Au, complex of substitutional Zr and a vacancy, ground-state configuration along the migration path by r²SCAN (remark: the same calculation in PBEsol missed its lab check) => relaxation volume -4.1 Å³
monoclinic HfO2, Hf-site As, ground-state configuration in each charge state by HSE (remark: not checked against measurements) => relaxation volume for q = +1, EF at the VBM -4.1 Å³, relaxation volume at charge +1, Fermi level at the bottom of the conduction band -4.1 Å³, biaxial strain coefficient of the formation energy ((001) plane, tensile strain positive) in charge state +1, Fermi energy at the valence-band maximum 250 meV/%, formation energy strain slope, uniaxial tension ∥ [100], q = +1, EF − E_VBM = 0 75 meV/%
Cu [Fm-3m], substitutional Au by r²SCAN => defect relaxation volume (216-site supercell) 7.4 Å³, shortest defect–Cu distance 2.60 Å, QTAIM charge of the Au defect atom -0.59 e
ordered Hf0.5Zr0.5O2 [Pc], Co at an interstitial site, chemically ordered alloy, most stable configuration on the diffusion path by GGA-PBEsol (remark: a rival form or path lies close; not checked against measurements) => relaxation volume for q = +3, EF at the VBM 13.9 Å³, relaxation volume at charge +3, Fermi level at the bottom of the conduction band 20.7 Å³